{"formula": "YSbP2O8 (100)", "sg": "I-4m2, no. 119", "xc": "DFT-r2SCAN", "surface energy σ [J m-2]": 0.43}
{"formula": "Mg2ZnS3", "sg": "Cmc21", "case": "(110) surface", "xc": "DFT-r2SCAN", "surface energy σ [J m-2]": 0.56}
{"formula": "Hf3SiC (010)", "sg": "Cmcm, no. 63", "xc": "DFT-r2SCAN", "surface energy σ [J m-2]": 2.25}
{"formula": "InPdMg2 (110)", "sg": "F-43m, no. 216", "xc": "DFT-r2SCAN", "surface energy σ [J m-2]": 0.74}